{"compound": "A-lanthanum(III) oxide", "system": "nitrogen–yttrium complex (N_O–Y_La), charge 0, spin 1/2, on the O site with 6 La at a mean 2.73 Å, about Cs symmetry, nucleus: La with 6 O at 2.35 to 2.73 Å and 1 N at 2.87 Å, 2.87 Å from the atom with the most spin", "method": "HSE06", "remark": "the isotropic part lacks core polarization", "isotropic HFCC for lanthanum-139 [MHz]": -13.0, "anisotropic HF constant b of ¹³⁹La (defined by A∥ = a + 2b) [MHz]": 2.78}
{"compound": "ZrSiO4", "space_group": "I41/amd", "system": "La on Zr's site next to interstitial H, charge -1, spin 1/2, about C1 symmetry, nucleus: La with 8 O at 2.31 to 2.57 Å, part of the defect, 3.74 Å from the atom with the most spin", "method": "PBEsol on HSE06 geometries", "remark": "hardly checked against measurements for such a metal; this charge is never the stable one; the isotropic part lacks core polarization", "isotropic HFCC for lanthanum-139 [MHz]": 0.20, "anisotropic HF constant b of ¹³⁹La (defined by A∥ = a + 2b) [MHz]": 0.42}